Calculated properties

Crystal & Symmetry & Case & Functional & Remark & Result & experiment \\
\hline
Pb4SnS4Se & R-3m & - & DFT-HSE06 & - & atomic volume 26.7 A^3/atom & - \\
cubic ordered Mg$_{0.75}$Cd$_{0.25}$Te & P-43m, #215 & at 1 GPa & DFT-r2SCAN & - & atomic volume 33.2 A^3/atom & - \\
tetragonal Ba$_2$IrZnN & P4/mmm, #123 & -1% uniaxial strain along [110] & DFT-r2SCAN & without LO-TO splitting & ω$_{max}$(Γ) 790 cm⁻¹ & - \\
trigonal BaTiNb$_2$O$_8$ & P-3m1, #164 & -1.5% uniaxial strain along [11-20] & DFT-r2SCAN & - & lattice constant a 5.788 Å; unit cell dimension c 7.071 Å; density ρ 4.087 g/cm³; mean nearest-neighbour distance 1.920 Å; shortest bond length from Ti to its first coordination sphere 1.940 Å; longest Ti–X distance (X = first-shell neighbor) 1.947 Å & - \\
tetragonal ordered In$_{0.4}$Al$_{0.6}$P & I-4m2, #119 & - & DFT (LDA) & without LO-TO splitting & ω$_{max}$(Γ) 453 cm⁻¹ & - \\
tetragonal BaLaS$_2$F & P4/nmm, #129 & +1% biaxial strain in the (100) plane & DFT-PBEsol & without LO-TO splitting & ω$_{max}$(Γ) 361 cm⁻¹ & - \\
trigonal Nb$_4$Ti$_2$Mo$_3$ & P-3m1, #164 & - & MACE-MPA-0 (machine-learned potential) & - & atomic volume 16.9 A^3/atom & - \\
monoclinic SrCu$_2$SiSe$_2$Te$_2$ & C2, #5 & on the lattice of BaCu2SiSe2Te2 & DSH & - & calculated bandgap 2.34 eV & - \\
tetragonal MgPb$_2$Zn$_2$Se$_5$ & I-4m2, #119 & - & DFT-HSE06 & - & frequency of the lowest Γ-point optical mode (negative values denote imaginary frequencies) -35.25 cm⁻¹ & - \\
hexagonal ScBC & P6$_3$/mmc, #194 & - & rev-vdW-DF2 & - & density of states N(E) averaged over approximately E$_F$ ± 0.2 eV 0.126 states/eV per atom & - \\
tetragonal CuPt & P4/mmm, #123 & - & HISS & - & density of states N(E) averaged over approximately E$_F$ ± 0.2 eV 0.367 states/eV per atom; Fermi velocity averaged over the Fermi surface 8.685 10⁵ m/s & - \\
monoclinic ordered Mg$_{0.25}$Cd$_{0.5}$Zn$_{0.25}$O & Cm, #8 & - & MACE-MPA-0 (machine-learned potential) & - & formation energy per atom -1.64 eV/atom & - \\
4H-silicon carbide & P6$_3$mc, #186 & +0.8% uniaxial strain along [11-20] & HSE06+BSE & - & n$_{BSE}$(589 nm) 2.707 & unstrained SiC (4H, P63mc): refractive index 2.6 \\
trigonal palladium ditelluride (PdTe$_2$) & P-3m1, #164 & - & PBEsol+DMFT & - & maximum long-time d-shell magnetic moment in the paramagnetic phase 0.026 μ_B; instantaneous d-shell moment (maximum over sites) 0.807 μ_B; m*/m$_{band}$ 1.018 & - \\
tetragonal iron diantimonide (FeSb$_2$) & I4/mcm, #140 & on the lattice of FeBi2 & DFT-PBEsol & - & frequency of the lowest Γ-point optical mode (negative values denote imaginary frequencies) 32.26 cm⁻¹ & - \\
orthorhombic WMoCuPt & Pmmm, #47 & - & DFT (LDA) & without LO-TO splitting & ω$_{max}$(Γ) 226 cm⁻¹ & - \\